DFT results

At the LAK on r²SCAN geometries level, an O atom (neighbours Ga at 2.03 Å (which has 5 O), In at 2.04 Å (4 O), In at 2.22 Å (6 O); 2.34 Å from the defect) at an O vacancy (charge +2; the missing O was bonded to 2 In and 1 Ga; nearest metals In at 2.3 Å, In at 2.5 Å, Ga at 3.0 Å, In at 3.2 Å and Ga at 3.4 Å) in amorphous InGaZnO4 (remark: such values missed their lab check; a learned potential made the glass) shows a nuclear quadrupole coupling constant C_Q of ¹⁷O of 4.25 MHz and a quadrupole asymmetry parameter η of 0.74.